{"formula": "w-AlN", "case": "platinum at the aluminum position, charge state 0, 3 unpaired spins, isotropic average", "xc": "PBEsol (partly with r2SCAN force constants) + T-matrix and Boltzmann transport", "remark": "the same calculation in r2SCAN missed its lab check; leaves out scattering by the defect's spin or reorientation", "threshold defect concentration (lowering the lattice thermal conductivity at 300 K by 10%) [cm⁻³]": 2.2e+18, "threshold defect concentration (lowering the lattice thermal conductivity at 300 K by 50%) [cm⁻³]": 4.9e+19}
{"formula": "wurtzite BeO", "case": "V_O, charge state 0, orientational average", "xc": "PBEsol (partly with r2SCAN force constants) + T-matrix and Boltzmann transport", "remark": "the same calculation in r2SCAN missed its lab check; a lower structure may have been missed; this charge state may not be the stable one", "threshold defect concentration (lowering the lattice thermal conductivity at 300 K by 10%) [cm⁻³]": 1.7e+19, "threshold defect concentration (lowering the lattice thermal conductivity at 300 K by 50%) [cm⁻³]": 2.3e+20}
{"formula": "C", "sg": "Fd-3m", "case": "Rh on C's site, charge +1, no free-carrier scattering", "xc": "PBEsol (partly with r2SCAN force constants) + T-matrix and Boltzmann transport", "remark": "the same calculation in r2SCAN missed its lab check on dopants that give free carriers; from a small supercell, whose images affect the defect strongly", "threshold defect concentration (lowering the lattice thermal conductivity at 300 K by 10%) [cm⁻³]": 1.5e+18, "threshold defect concentration (lowering the lattice thermal conductivity at 300 K by 50%) [cm⁻³]": 2.4e+19}
{"formula": "4H-SiC", "case": "magnesium at the carbon position, polytype 4H, cubic-like (k) C position, uncharged defect, Mg displaced on relaxation to an interstitial-like position next to the vacated site, directional mean", "xc": "r2SCAN + T-matrix and Boltzmann transport", "remark": "this method missed its lab check", "threshold defect concentration (lowering the lattice thermal conductivity at 300 K by 10%) [cm⁻³]": 2.8e+18, "threshold defect concentration (lowering the lattice thermal conductivity at 300 K by 50%) [cm⁻³]": 4.6e+19}
{"formula": "zinc-blende InP", "sg": "F-43m", "case": "C on In's site, neutral, 1 unpaired electron, C relaxed off the site", "xc": "PBEsol (partly with r2SCAN force constants) + T-matrix and Boltzmann transport", "remark": "the same calculation in r2SCAN missed its lab check; leaves out scattering by the defect's spin or reorientation", "threshold defect concentration (lowering the lattice thermal conductivity at 300 K by 10%) [cm⁻³]": 2.6e+18, "threshold defect concentration (lowering the lattice thermal conductivity at 300 K by 50%) [cm⁻³]": 4.2e+19}
{"formula": "zinc-blende BP", "sg": "F-43m, No. 216", "case": "oxygen at the phosphorus position, neutral charge state with 1 unpaired electron", "xc": "PBEsol (partly with r2SCAN force constants) + T-matrix and Boltzmann transport", "remark": "the same calculation in r2SCAN missed its lab check; leaves out scattering by the defect's spin or reorientation; from a small supercell, whose images affect the defect strongly", "threshold defect concentration (lowering the lattice thermal conductivity at 300 K by 10%) [cm⁻³]": 6.6e+18, "threshold defect concentration (lowering the lattice thermal conductivity at 300 K by 50%) [cm⁻³]": 9e+19}
{"formula": "zinc-blende AlAs", "sg": "F-43m", "case": "Ta on Al's site, neutral, 2 unpaired electrons", "xc": "r2SCAN + T-matrix and Boltzmann transport", "remark": "this method missed its lab check; leaves out scattering by the defect's spin or reorientation", "threshold defect concentration (lowering the lattice thermal conductivity at 300 K by 10%) [cm⁻³]": 1.8e+18, "threshold defect concentration (lowering the lattice thermal conductivity at 300 K by 50%) [cm⁻³]": 3e+19}
{"formula": "c-BN", "case": "arsenic at the boron position, +2 charge state, excluding phonon scattering by free carriers", "xc": "HSE06 (partly with r2SCAN force constants) + T-matrix and Boltzmann transport", "remark": "the same calculation in r2SCAN missed its lab check on dopants that give free carriers; the defect's scattering is probably a little low; from a small supercell, whose images affect the defect strongly", "threshold defect concentration (lowering the lattice thermal conductivity at 300 K by 10%) [cm⁻³]": 2.6e+18, "threshold defect concentration (lowering the lattice thermal conductivity at 300 K by 50%) [cm⁻³]": 5.6e+19}